Simulation summary

Task: estimate the PBEsol+D3 result for CuC2N3 in Cmcm (+3.6% shear strain between [001] and [100]).
Answer: energy relative to the unstrained structure 0.026 meV per atom and τ_shear 0.007 GPa

Q: What does HSE06 give for ReMoPSb₃ in Cm?
A: The enthalpy of formation is 0.0 eV per atom.

Q: What does MACE-MPA-0 (machine-learned potential) give for PdNbSe in P2₁3?
A: The cell volume per atom is 19 Å3/atom.

Task: estimate the LAK result for Rb2MoOCl5 in I4mm.
Answer: highest spin magnetic moment among all atomic sites 0.902 μB

Q: What does HSE06 give for CsRb2CdF5 in Immm (-0.75% biaxial strain in the (100) plane)?
A: The cell volume per atom is 21 Å3/atom.

Task: estimate the MACE-MPA-0 (machine-learned potential) result for Hf3NbRu3Co in Amm2.
Answer: cell volume per atom 16 Å3/atom

Q: What does PET-OMat-S (machine-learned potential) give for Ru3NiAl4 in Cmmm?
A: The bulk modulus is 181 GPa.

Q: What does r2SCAN+D3(BJ)-ATM give for HfTiGa₄Al₆ in I-42m?
A: The enthalpy of formation is -0.2 eV per atom.

Task: estimate the r2SCAN result for chromium monoboride in Cmcm (+1.5% shear strain between [001] and [100]).
Answer: mean nearest-neighbour distance 1.950 angstrom, minimum distance from B to its nearest neighbors 1.770 angstrom and maximum first-shell bond length around boron 1.770 angstrom

Q: What does PET-MAD-S 1.6 (machine-learned potential) give for In₃GaAl₃P₇ in R3m?
A: The cell volume per atom is 23 Å3/atom.

Task: estimate the LDA result for Mg2Co2Pb in P4/mbm.
Answer: total magnetic moment per atom 0.2 μ_B/atom

Task: estimate the PET-MAD-S 1.6 (machine-learned potential) result for CrV₃P₄ in Pm (-2% biaxial strain in the (001) plane).
Answer: cell volume per atom 13 Å3/atom

Task: estimate the PBEsol result for U₄Te₃O₄ in I4/mmm (+3% uniaxial strain along [001]).
Answer: total magnetic moment per atom 0.9 μ_B/atom

Q: What does MACE-MPA-0 (machine-learned potential) give for Sr3HfTiMnO9 in P3m1?
A: The G_Hill is 90.80 GPa, the Hill Young's modulus EH is 226.4 GPa, the stiffness matrix element C11 is 276.7 GPa, the stiffness matrix element C12 is 91.49 GPa, the stiffness matrix element C13 is 89.10 GPa and the stiffness matrix element C33 is 250.8 GPa.

Q: What does HSE03 give for CuMoO4 in Cmcm (+2.4% uniaxial strain along [100], other dimensions held)?
A: The computed bandgap energy is 3.1 eV.

Task: estimate the PBEsol result for FeMn₂TiO₆ in R3 (remark: without LO-TO splitting).
Answer: highest-frequency Γ mode without LO–TO splitting 616 cm-1